DFT results

We ran LDA on Hf3TiCN3 (Pm-3m) and found that its average volume per atom is 11 Å3/atom.
We ran PET-OMat-S (machine-learned potential) on Ba2BiCd6Sb (Amm2) and found that its G_Hill is 14.82 GPa, its VRH-averaged elastic modulus E is 38.90 GPa, its isotropic Poisson ratio (VRH) is 0.313, its speed of sound (longitudinal, polycrystalline) is 2.807 km s⁻¹, its transverse sound velocity vt of the polycrystalline aggregate is 1.465 km s⁻¹ and its Debye temperature (elastic) is 155.7 K.
We ran r²SCAN on Y8Si5C (I-4) and found that its DOS near EF (about ±0.4 eV) is 0.340 states/eV per atom.
We ran LDA on BiIr2SbTi2 (P-4m2) and found that its hole effective mass (harmonic mean over directions) is 0.520 m_0, its G_Hill is 58.48 GPa, its VRH-averaged elastic modulus E is 157.5 GPa, its elastic stiffness c11 is 251.3 GPa and its elastic stiffness c12 is 128.2 GPa.
We ran PBEsol on Ba4N2HBr (R-3m) (+0.75% biaxial strain in the (0001) plane) and found that its strain energy is 0.691 meV per atom and its ⟨σ∥⟩ (tension positive) is 0.573 GPa.
When SeSr2Te (R3m) is calculated with DD-PBE0, the calculated VBM–CBM gap is 4.0 eV.
When Pb2SSe2Sn2Te (Cm) (uniaxial strain ∥ [010]: +1.6%, transverse dimensions constant) is calculated with PBEsol, the strain energy is 1.986 meV per atom and the stress along the uniaxial loading direction (positive for tension) is 1.407 GPa.
When NaAgO2 (C2/c) is calculated with HSE06 (remark: without LO-TO splitting), the highest phonon wavenumber at q = 0 (without LO–TO splitting) is 611 cm^-1.